Calculated properties

- KNaLi2Be4P4 in C2/m: PBEsol (remark: without LO-TO splitting) highest phonon wavenumber at q = 0 (without LO–TO splitting) 672 1/cm
- Ag2GaBSSe3 in P1, (001) plane strained biaxially by +2%: PBEsol (remark: without LO-TO splitting) highest phonon wavenumber at q = 0 (without LO–TO splitting) 599 1/cm